The As<sub>B</sub> defect in zinc-blende BP (q = +2, defect density 1×10²⁰ cm⁻³, without phonon-carrier scattering) was studied in r2SCAN + T-matrix and Boltzmann transport (remark: this method missed its lab check on dopants that give free carriers), where its lattice thermal conductivity at 200 K equals 264 W/(m K), its lattice thermal conductivity at 400 K equals 128 W/(m K) and its lattice thermal conductivity at 600 K equals 90.3 W/(m K).
The H<sub>N</sub> defect in InN (charge state +2, free-carrier scattering neglected, defect concentration 1 × 10²⁰ cm⁻³, directionally averaged) was studied in PBEsol (partly with r2SCAN force constants) + T-matrix and Boltzmann transport (remark: the same calculation in r2SCAN missed its lab check on dopants that give free carriers; the defect's scattering is probably a little low; the host's gap nearly or wholly closes in this functional; rough, as an atom is too loosely held to be harmonic), where its lattice thermal conductivity at 200 K equals 52.6 W/(m K), its lattice thermal conductivity at 400 K equals 31.4 W/(m K) and its lattice thermal conductivity at 600 K equals 23.0 W/(m K).
Within r2SCAN + T-matrix and Boltzmann transport, a vacancy on Ga's site in GaAs (q = -3, defect density 1×10²⁰ cm⁻³, without phonon-carrier scattering) (remark: this method missed its lab check on dopants that give free carriers; the defect's scattering is probably a little low; the change in the bonds probably reaches beyond the atoms calculated; a lower structure may have been missed; this charge state may not be the stable one) is found to have a lattice thermal conductivity at 200 K of 24.8 W/(m K), a lattice thermal conductivity at 400 K of 15.4 W/(m K) and a lattice thermal conductivity at 600 K of 11.4 W/(m K).
The Fe<sub>i</sub> defect in bixbyite In<sub>2</sub>O<sub>3</sub> (space group Ia-3, #206) (defect conc. 1E20/cm3, q = +2, 4 unpaired e⁻, excl. free-carrier scattering) was studied in r2SCAN + T-matrix and Boltzmann transport (remark: this method missed its lab check on dopants that give free carriers; the defect's scattering is probably a little low; leaves out scattering by the defect's spin or reorientation; may not be converged in the phonon mesh; rough, as an atom is too loosely held to be harmonic), where its lattice thermal conductivity at 200 K equals 11.0 W/(m K), its lattice thermal conductivity at 400 K equals 6.47 W/(m K) and its lattice thermal conductivity at 600 K equals 4.81 W/(m K).
Within PBEsol (partly with r2SCAN force constants) + T-matrix and Boltzmann transport, the Nb<sub>Hf</sub> defect in monoclinic HfO<sub>2</sub> (charge state +1, free-carrier scattering neglected, defect concentration 1 × 10²⁰ cm⁻³, directionally averaged) (remark: the same calculation in r2SCAN missed its lab check on dopants that give free carriers; the defect's scattering is probably a little low; the host's anharmonic force constants fit less well than usual) is found to have a lattice thermal conductivity at 200 K of 20.3 W/(m K), a lattice thermal conductivity at 400 K of 9.20 W/(m K) and a lattice thermal conductivity at 600 K of 6.18 W/(m K).
The N<sub>Si</sub> defect in Si (charge state 0, 1 unpaired spin, N displaced from the lattice site, defect density 1e20 cm⁻³) was studied in PBEsol (partly with r2SCAN force constants) + T-matrix and Boltzmann transport (remark: the same calculation in r2SCAN missed its lab check; leaves out scattering by the defect's spin or reorientation; from a small supercell, whose images affect the defect strongly; sensitive to a small gap between the defect's levels), where its lattice thermal conductivity at 200 K equals 101 W/(m K), its lattice thermal conductivity at 400 K equals 53.0 W/(m K) and its lattice thermal conductivity at 600 K equals 36.9 W/(m K).
Vanadium substituting for Zn in ZnInGaO<sub>4</sub> (space group R3m, #160) (ordered structure, charge state +3, phonon-carrier scattering neglected, defect concentration 1×10²⁰ cm⁻³, directionally averaged) was studied in HSE06 (partly with r2SCAN force constants) + T-matrix and Boltzmann transport (remark: the same calculation in r2SCAN missed its lab check on dopants that give free carriers; the defect's scattering is probably a little low; the real, disordered material conducts heat much less well), where its lattice thermal conductivity at 200 K equals 26.4 W/(m K), its lattice thermal conductivity at 400 K equals 13.1 W/(m K) and its lattice thermal conductivity at 600 K equals 8.95 W/(m K).
Within r2SCAN + T-matrix and Boltzmann transport, Ba on Al's site in wurtzite AlN (space group P63mc) (charge -1, no free-carrier scattering, 1e20 defects/cm³, averaged over directions) (remark: this method missed its lab check on dopants that give free carriers; the defect's scattering is probably a little low) is found to have a lattice thermal conductivity at 200 K of 125 W/(m K), a lattice thermal conductivity at 400 K of 84.5 W/(m K) and a lattice thermal conductivity at 600 K of 64.6 W/(m K).
Within r2SCAN + T-matrix and Boltzmann transport, Al on Ga's site in zinc-blende GaSb (space group F-43m) (neutral, 1e20 defects/cm³) (remark: this method missed its lab check) is found to have a lattice thermal conductivity at 200 K of 50.1 W/(m K), a lattice thermal conductivity at 400 K of 23.5 W/(m K) and a lattice thermal conductivity at 600 K of 14.5 W/(m K).
Within r2SCAN + T-matrix and Boltzmann transport, C on Ga's site in β-Ga2O3 (space group C2/m) (tetrahedral Ga site, charge +1, C relaxed off the site, no free-carrier scattering, 1e20 defects/cm³, averaged over directions) (remark: this method missed its lab check on dopants that give free carriers; the defect's scattering is probably a little low) is found to have a lattice thermal conductivity at 200 K of 23.0 W/(m K), a lattice thermal conductivity at 400 K of 11.5 W/(m K) and a lattice thermal conductivity at 600 K of 7.77 W/(m K).
The H<sub>i</sub> defect in β-Si<sub>3</sub>N<sub>4</sub> (charge state -1, free-carrier scattering neglected, defect concentration 1 × 10²⁰ cm⁻³, directionally averaged) was studied in PBEsol (partly with r2SCAN force constants) + T-matrix and Boltzmann transport (remark: the same calculation in r2SCAN missed its lab check on dopants that give free carriers; the defect's scattering is probably a little low; this method makes the pure crystal's conductivity far too high), where its lattice thermal conductivity at 200 K equals 171 W/(m K), its lattice thermal conductivity at 400 K equals 83.1 W/(m K) and its lattice thermal conductivity at 600 K equals 54.7 W/(m K).
Within HSE06 (partly with r2SCAN force constants) + T-matrix and Boltzmann transport, Fe on C's site in 3C-SiC (space group F-43m) (charge +1, 1 unpaired electron, Fe relaxed off the site, like an interstitial beside a vacancy, no free-carrier scattering, 1e20 defects/cm³) (remark: the same calculation in r2SCAN missed its lab check on dopants that give free carriers; the defect's scattering is probably a little low; leaves out scattering by the defect's spin or reorientation; may not be converged in the phonon mesh; from a small supercell, whose images affect the defect strongly) is found to have a lattice thermal conductivity at 200 K of 240 W/(m K), a lattice thermal conductivity at 400 K of 145 W/(m K) and a lattice thermal conductivity at 600 K of 108 W/(m K).
The Te<sub>Ge</sub> defect in Ge (q = +2, defect density 1×10²⁰ cm⁻³, without phonon-carrier scattering) was studied in PBEsol (partly with r2SCAN force constants) + T-matrix and Boltzmann transport (remark: the same calculation in r2SCAN missed its lab check on dopants that give free carriers; from a small supercell, whose images affect the defect strongly; the host's gap nearly or wholly closes in this functional), where its lattice thermal conductivity at 200 K equals 54.5 W/(m K), its lattice thermal conductivity at 400 K equals 28.3 W/(m K) and its lattice thermal conductivity at 600 K equals 18.8 W/(m K).
Within r2SCAN + T-matrix and Boltzmann transport, the Si<sub>i</sub> defect in AlAs (q = +2, defect density 1×10²⁰ cm⁻³, without phonon-carrier scattering) (remark: this method missed its lab check on dopants that give free carriers; the defect's scattering is probably a little low) is found to have a lattice thermal conductivity at 200 K of 37.2 W/(m K), a lattice thermal conductivity at 400 K of 23.2 W/(m K) and a lattice thermal conductivity at 600 K of 17.5 W/(m K).
The Se<sub>Ge</sub> defect in zinc-blende Ge<sub>0.5</sub>Si<sub>0.5</sub> (ordered structure, +2 charge state, defect concentration 1×10²⁰ cm⁻³, electron-phonon scattering neglected) was studied in HSE06 (partly with r2SCAN force constants) + T-matrix and Boltzmann transport (remark: the same calculation in r2SCAN missed its lab check on dopants that give free carriers; from a small supercell, whose images affect the defect strongly; the real, disordered material conducts heat much less well), where its lattice thermal conductivity at 200 K equals 144 W/(m K), its lattice thermal conductivity at 400 K equals 77.9 W/(m K) and its lattice thermal conductivity at 600 K equals 53.8 W/(m K).
Within PBEsol (partly with r2SCAN force constants) + T-matrix and Boltzmann transport, the Pd<sub>C</sub> defect in C (space group Fd-3m, #227) (defect conc. 1E20/cm3, q = -1, 3 unpaired e⁻, excl. free-carrier scattering) (remark: the same calculation in r2SCAN missed its lab check on dopants that give free carriers; leaves out scattering by the defect's spin or reorientation; from a small supercell, whose images affect the defect strongly) is found to have a lattice thermal conductivity at 200 K of 685 W/(m K), a lattice thermal conductivity at 400 K of 467 W/(m K) and a lattice thermal conductivity at 600 K of 411 W/(m K).